Formula, Space group, System, Theory, Remark, Result
breakdown of Ti(NH2)Cl2 already adsorbed on N/Ti-terminated TiN(100) into TiCl2* and NH2*, -, -, rev-vdW-DF2, -, "Ti–N distance in the transition state, breaking bond 3.01 angstrom; TS imaginary mode frequency with a frozen slab (absolute value) 131 cm⁻¹; net atomic Bader charges summed over the adsorbate in the transition state -0.61 e; E_ZPE(TS) − E_ZPE(IS) -0.01 eV"
HiPr-amd adsorbed on Al/Ni-terminated NiAl(110), -, "HiPr-amd: N,N'-diisopropylacetamidine", detailed balance with unit sticking on r2SCAN+rVV10//rev-vdW-DF2, the same calculation in rev-vdW-DF2 missed its lab check on binding energies, log10 of the desorption rate constant in s⁻¹ at 200 °C 3.9; log10 of the desorption rate constant in s⁻¹ at 300 °C 6.4; log10 of the desorption rate constant in s⁻¹ at 400 °C 8.2
the reaction SiH4* → SiH3* + H* on Si-terminated tetragonal MoSi2(112), -, -, rev-vdW-DF2, not checked against measurements, ΔE_rxn (species adsorbed separately) -1.08 eV
amorphous InGaZnO4 of low density (4.75 g/cm³), -, "Ga atom (neighbours O at 1.82, 1.83 and 1.85 Å; H at 1.62 Å; nearest metal Zn at 3.16 Å; 1.62 Å from the defect) at an O vacancy holding one H (charge -1; as H on metal; the missing O was bonded to 2 In and 1 Ga; nearest metals Ga at 1.7 Å, In at 1.9 Å, Ga at 3.3 Å, Zn at 3.6 Å and In at 3.7 Å)", HSE06 ΔSCF on r2SCAN geometries, "not checked against measurements; a learned potential made the glass; it may ionize in a larger cell; metals trap two of the electrons, and in HSE06 such forms are almost never as stable as charge +1; without the cell's charged background, about 0.2 eV higher per unit of positive charge", Ga 2p XPS binding energy shift vs. the mean over Ga atoms in the defect-free film -0.34 eV
amorphous In-Ga-Zn oxide (In:Ga:Zn = 1:4:1), -, "Ga atom (neighbours O at 1.85, 1.88, 1.89 and 1.96 Å; nearest metal Ga at 2.93 Å; 5.03 Å from the defect) at an O vacancy holding two H (charge +1; as H2; the missing O was bonded to 3 Ga; nearest metals Ga at 1.9 Å, Ga at 2.4 Å, Ga at 2.8 Å, Ga at 3.0 Å and Ga at 3.2 Å)", LAK on r2SCAN geometries, a learned potential made the glass; this form is never the stable one in HSE06, atomic s spin population ρs in the PAW sphere 0.003 electrons; p-orbital spin population in the atom's PAW sphere 0.002 electrons; d component of the site-projected spin magnetisation (PAW sphere) 0.000 electrons
C adatom on the Rh(111) surface with an initial O areal density of 6.0 nm⁻², -, surface cell area 1.01 nm², rev-vdW-DF2, -, Bader charge on the adsorbate (net) -0.37 e; adsorption-induced work function change 0.09 eV; maximum harmonic vibrational wavenumber of the adsorbate 577 cm⁻¹
near-interface oxygen vacancy in a-HfO2/a-In2O3, -, "6.5 Å into the amorphous In2O3 from interface 1, total charge +2, reaction: H in the O vacancy + H on a nearby anion → the vacancy + H2", r2SCAN + transition-state theory with a kT/h prefactor, one path at one site in one model; the reactants have a lower arrangement; not checked against measurements, base-10 logarithm of the zero-point-corrected forward rate in s⁻¹ at 125 °C 3.4; base-10 logarithm of the zero-point-corrected forward rate in s⁻¹ at 400 °C 7.5
alpha-Al2O3, -, "aluminum vacancy defect neighboring magnesium replacing aluminum, charge -1, spin 1/2, about C1 symmetry, nucleus: Mg with 5 O at 1.90 to 2.07 Å, part of the defect, 3.74 Å from the atom with the most spin", DD-PBE0 on HSE06 geometries, the ground state is unsure; the isotropic part lacks core polarization, ²⁵Mg Fermi contact term a_iso 0.06 MHz; magnesium-25 anisotropic HFCC b defined by A∥ = a_iso + 2b -0.08 MHz
a-In–Ga–Zn–O with cation ratio In:Ga:Zn = 1:3:2, -, "O atom (neighbours Ga at 1.81 Å (which has 4 O), Zn at 1.93 Å (4 O), In at 2.09 Å (5 O)), melt-quench model no. 4, without defects", r2SCAN meta-GGA, not checked against measurements; a learned potential made the glass, initial-state contribution to the O 1s binding energy shift from the average over O atoms in the defect-free film -0.18 eV
rutile SnO2, -, "iron replacing tin, charge -1, spin 5/2, about D2h symmetry, nucleus: Sn with 6 O at 2.05 to 2.07 Å, 4.76 Å from the atom with the most spin, mean of 4 alike", PBEsol on HSE06 geometries, -, net unpaired spin inside the atomic Voronoi polyhedron 0.000 electrons
gas-phase electron-impact dissociative ionization PFCl2 + e⁻ → F⁺ + PCl2 + 2e⁻, -, -, r2SCAN-D4//ωB97X-D3(BJ), not checked against measurements, thermochemical threshold Eth(0 K) 22.43 eV
reaction Ti(C6H6)2* → Ti(cyclo[CCHCHCHCHCH])(C6H6)* + H* on Al-terminated γ-TiAl(110), -, -, harmonic transition-state theory on RPBE//rev-vdW-DF2, "may include the slab's own magnetism; the barrier may be too low, as DFT didn't follow the whole path", "log10(k_rev/s⁻¹) at 300 °C, per site at unit coverages 0.0; log10 of the reactive sticking coefficient at 300 °C -12.7"
uncovered (111) face of CoSi2 with a terminal silicon–cobalt–silicon trilayer, -, "surface Co atom (bonded to 7 Si, and to Cl of the adsorbate; 0.5 Å below the adsorbate-free surface's top heavy atom; one of 2 alike) beside reacted SiCl4 (split into Cl2Si (on Co) and 2 × Cl (on Co and Si)), at a coverage of 0.91/nm²", PBEsol ΔSCF on r2SCAN+rVV10 geometries, "its lab check passed, but had no case like this; its calibration, in a metal, may not carry over; other products may be lower", BE(Co 2p3/2) relative to the Fermi edge with single-line experimental calibration 778.36 eV
TiN(001)/a-HfO2/a-SiO2/TiN(001) with 1.7 nm⁻² of excess O, -, added Al atom (bonded to 1 O at 1.86 Å and 5 N at 2.02 to 2.10 Å; in the electrode's outer plane against the amorphous HfO2) at Al on Ti's site (in the electrode's outer plane against the amorphous HfO2) in a stack, PBEsol ΔSCF on r2SCAN geometries, atoms' shifts narrowly missed their lab check; one small model of the interface; the oxide's binding energies are probably too high, "Al 2p XPS peak position in binding energy (EF = 0, calibrated to one measured peak) 74.57 eV"
bond scission of adsorbed SiH4 that gives SiH3* and H* on ruthenium (10-15), -, -, r2SCAN+rVV10//rev-vdW-DF2, "the same calculation in rev-vdW-DF2 missed its lab check; it probably has a faster way to split; no saddle, as the path falls straight to the products; a reactant or product has no intact minimum", "maximum energy along the proposed reaction path, relative to the gas-phase reactant -3.19 eV"
4H-SiC, -, "nickel replacing silicon, 4H polytype, charge -2, spin 1, on the hexagonal site of Si, about C3v symmetry, nucleus: Ni with 4 C at 2.01 to 2.03 Å, part of the defect and with the most spin", HSE06 hybrid DFT, -, net unpaired spin inside the atomic Voronoi polyhedron 1.554 electrons; s contribution to the site's PAW-sphere spin magnetisation 0.007 electrons; p-orbital spin population in the atom's PAW sphere 0.044 electrons; Nd↑ − Nd↓ in the atom's PAW sphere 1.405 electrons
gas-phase electron-impact dissociative ionization BHFCl + e⁻ → F⁺ + BHCl + 2e⁻, -, -, r2SCAN-D4//ωB97X-D3(BJ), not checked against measurements, thermochemical threshold Eth(0 K) 24.58 eV
adsorbate-free Mo(110), -, "C atom (in C8H13Pt; bonded to 3 C, and to Mo of the surface) of the adsorbed product of the step Pt(MeCp)Me3 → Pt(MeCp)Me2* + Me*, at a coverage of 0.89/nm²", r2SCAN on r2SCAN+rVV10 geometries, the product may have lower forms, initial-state Bader charge of C (no core hole) -0.20 e; atoms-in-molecules (AIM) charge on C with the core vacancy present and its charge counted -1.11 e; change in adsorbate Bader electron population from the ground state to the core-hole state (overestimates electron transfer) 0.92
free-standing (110)-cut membrane of rutile-structured TiO2 (P42/mnm) comprising 4 cationic layers, -, "(2×1) surface cell, 2 extra O in peroxide form per face per 38 Å²", one-shot HSE06 on r2SCAN+rVV10 orbitals and geometries, not checked against measurements; the k-mesh can miss a band edge, ionisation potential averaged over the two faces 8.73 eV
amorphous In-Ga oxide (In:Ga = 3:1), -, "In atom (bonded to 6 O; 3.14 Å from the defect) at interstitial H (charge +1; as a hydroxyl; nearest metals Ga at 2.3 Å, In at 2.6 Å, In at 2.8 Å, In at 3.0 Å and In at 3.0 Å)", r2SCAN meta-GGA, "such values missed their lab check, which had only other elements; a learned potential made the glass", quadrupole coupling constant C_Q of ¹¹⁵In 258 MHz; EFG asymmetry parameter η 0.38
an isolated pair of neutral Mn and Pd atoms, -, "lowest electronic state found, relative to the separate atoms", scalar-relativistic LDA, not checked against measurements, interaction energy at a separation of 2 Å -2.861 eV
C, Fd-3m, "Te on C's site, charge -1, 1 unpaired electron, Te relaxed off the site, no free-carrier scattering", PBEsol (partly with r2SCAN force constants) + T-matrix and Boltzmann transport, "the same calculation in r2SCAN missed its lab check on dopants that give free carriers; leaves out scattering by the defect's spin or reorientation; from a small supercell, whose images affect the defect strongly", κ_lat(300 K) at a defect concentration of 1×10¹⁷ cm⁻³ 2270 W/m-K; phonon heat conductivity for 1 × 10¹⁸ defects per cubic centimetre at room temperature 2000 W/m-K; phonon contribution to the thermal conductivity at room temperature with 1 × 10¹⁹ defects per cm³ 1120 W/m-K; lattice thermal conductivity at room temperature for a defect concentration of 1 × 10²⁰ cm⁻³ 316 W/m-K
Ta2N, "P-31m, trigonal", "neutral nitrogen vacancy defect, energetically preferred site on the N sublattice, atom removed to a reservoir of elemental nitrogen", r2SCAN+rVV10 on rescaled r2SCAN geometries, not checked against measurements, formation enthalpy 3.51 eV
free-standing (001) slab of tetragonal (P42/nmc) HfO2 with 6 cation layers, -, "orientation referred to a 3.6 Å × 3.6 Å × 5.2 Å cell, in-plane strain εxx = εyy = -1.5%, uncovered faces", PBEsol on r2SCAN+rVV10 geometries, not checked against measurements, "specific surface energy (mean of both faces, relative to the equally strained crystal) 1.41 J/m2; formation energy from unstrained monoclinic (P21/c) bulk 525.2 meV per cation; E_rel of the parent bulk at equal strain (ref. unstrained bulk m-phase, P21/c) 163.8 meV per cation; abs(E_vac(top face) − E_vac(bottom face)) 0.00 eV"
the gas-phase dissociation SbOF2 → SbOF + F, -, -, PBE0-D3(BJ)//ωB97X-D3(BJ), not checked against measurements, energy required to break the bond at T = 0 K 3.05 eV
reaction chain-C6* → CCCCC* + C* on Ni-terminated δ-Ni2Si(100) (axes b < a < c), -, chain-C6: a chain of bare carbon atoms, harmonic transition-state theory on r2SCAN+rVV10//rev-vdW-DF2, "the same calculation in rev-vdW-DF2 missed its lab check on barriers; the barrier may be too low, as DFT didn't follow the whole path", "log10 of the forward rate coefficient in s⁻¹ at 200 °C -3.6; log10 of the forward rate coefficient in s⁻¹ at 300 °C -0.8; log10 of the forward rate coefficient in s⁻¹ at 400 °C 1.2; log10(k_rev/s⁻¹) at 300 °C, per site at unit coverages 6.3"
gaseous FeCl2(CO), -, name: carbonyldichloroiron, ωB97M-V//ωB97X-D3(BJ), -, ground-state spin multiplicity (2S + 1) 5
amorphous WO3 with 4.1 OH per nm² (a model of tungsten's native oxide), -, "reaction O-H* + MoCl5 → O-MoCl4* + HCl at a full inhibitor layer of bis(dimethylamino)dimethylsilane (bound by SiMe2(NMe2)2 + 2 H* → SiC4H13N* + C2H7N; 2.0 per nm²), less one molecule per cell,, 1.46 nm² cell, gas at 10 Pa", transition-state theory on optB88-vdW//r2SCAN+rVV10, "not checked against measurements; a structure isn't fully relaxed; from a constrained structure, not a true saddle; one patch of a glass that a learned potential made; with estimated vibrations", "Arrhenius activation energy for reaction from the adsorbed state (400 °C) 0.42 eV; common logarithm of the forward reaction rate coefficient (per second, from the adsorbed state) at 400 °C 10.1; log10 of the reactive sticking probability at 400 °C 0.0"
the gas-phase dissociative ionization e⁻ + Ni(dmap) → Ni + dmap⁺ (rearranged) + 2 e⁻, -, dmap: 1-dimethylamino-2-propoxo, ωB97M-V//ωB97X-D3(BJ), not checked against measurements; the double hybrid and the other functionals disagree, thermochemical threshold Eth(0 K) 8.52 eV
CH2OH* decomposition to HCHO* + H* over Mo/N-terminated β-Mo2N(001), -, -, harmonic transition-state theory on RPBE//rev-vdW-DF2, -, "log10(k_rev/s⁻¹) at 300 °C, per site at unit coverages 1.1"
a free-standing (100) film of 8 cation layers cut from rock salt (Fm-3m) MgO, -, bare, r2SCAN+rVV10, not checked against measurements, σ_surf along the 2.96 Å cell vector (tension-positive convention) 3.45 N/m; in-plane surface stress normal to the 2.96 Å lattice vector (positive = tensile) 3.45 N/m; shear surface stress abs(f12) (axis 1 along the 2.96 Å lattice vector) 0.00 N/m
one Fe atom on free-standing monolayer 1H-MoS2 with O in place of one S of the upper face, -, where it lands from below, r2SCAN+rVV10, -, "Bader partial charge of iron 0.72 e; Hirshfeld atomic spin moment, Fe 2.41 μ_B; spin moment of the whole cell (N↑ − N↓) 2 μ_B; d_min(Fe–S) 2.15 angstrom; d_min(Fe–Mo) 2.52 angstrom"